r2SCAN run on NiAg2CuSn4 intermetallic in C2/m finished: average distance from the Ag site to its 8 nearest neighbors = 2.841 Å